First-principles data

formula; symmetry; system; measured; functional; remark; result
cubic RuAgZnSn; F-43m; -; -; OFR2; -; heat of formation 0.12 eV/atom
tetragonal TiGeAs; P4/nmm; -; -; MACE-MPA-0 (machine-learned potential); -; "Voigt–Reuss–Hill shear modulus 64.62 GPa; aggregate Young's modulus Y (VRH) 165.5 GPa; C11 219.7 GPa; C12 75.71 GPa; C13 77.46 GPa; C33 232.2 GPa"
In2Al5P3As4; R3m; -; -; DFT-r2SCAN; -; "lowest q = 0 optical phonon frequency ν_opt (minus sign if imaginary) 38.05 cm-1; orientationally averaged electronic relative permittivity εr,∞ 8.446; direction-averaged n(0) 2.906"
cubic Hf2RuCu; Fm-3m; uniaxial [110] strain of -1.6%; -; r2SCAN+SOC; -; "density of states within about 0.2 eV of the Fermi energy 0.646 states/eV per atom; mean Fermi velocity ⟨vF⟩ 3.669 10⁵ m/s; E_strain 1.981 meV atom⁻¹; σ_uniaxial (tensile > 0) -2.408 GPa"
MgAg2Zn; P4/mmm; -; -; r2SCAN+SOC; -; heat of formation -0.12 eV/atom
Li2BaSrP2; P-3m1; -; -; DFT-PBEsol; -; average volume per atom 23.0 Å3/atom
triclinic AgInTeSe; P1; -; -; PET-OMAD-S (machine-learned potential); -; "Voigt–Reuss–Hill shear modulus 23.94 GPa; aggregate Young's modulus Y (VRH) 63.44 GPa; largest normal-mode wavenumber at the simulation cell's Brillouin-zone center 148.9 cm-1; mixing enthalpy with respect to R-3m AgInSe2 and R-3m AgInTe2 11.49 meV atom⁻¹; isotropic Poisson ratio (VRH) 0.325; isotropic aggregate VP 3.521 km/s"
hexagonal ScTeH; P-6m2; -; -; DFT-PBEsol; -; heat of formation -1.03 eV/atom
monoclinic InGaAl2P3Sb; Cm; -; -; r2SCAN+D3(BJ)-ATM; -; average volume per atom 23.4 Å3/atom
orthorhombic ZrPtGa2; Cmcm; -; -; WC; -; density of states within about 0.4 eV of the Fermi energy 0.422 states/eV per atom
orthorhombic calcium titanate; Pnma; -; electronic permittivity = 6 (from n squared), refractive index = 2.34 (perovskite, at 589 nm); DFT-r2SCAN; -; "orientationally averaged electronic relative permittivity εr,∞ 5.641; direction-averaged n(0) 2.375"
rhombohedral Li3NbS3Te; R3m; -; -; TM; doubtful: the cell isn't fully relaxed; theoretical lowest direct band-gap energy E_dir 2.555 eV